Calculated properties

Compound	Symmetry	Case	Functional	Remark	Result
Cs2MgZnTl2F8	Amm2	-	SevenNet-l3i5+D3(BJ) (machine-learned potential)	-	heat of formation -2.64 eV atom⁻¹
CoPTe	P21/c	(110) surface, 12.2 Å film	BLYP	-	calculated band gap 0.00 eV
GaAl3P2As2	P3m1	(11-20) facet, 3.9 Å slab	LDA	-	electron affinity 3.87 eV
SrNiTeO6	P312	neutral point defect H_i, relative to the pure elements, supercell of 27 atoms	HSE06	doubtful: it includes the strain energy of another functional's geometry	E_form -1.45 eV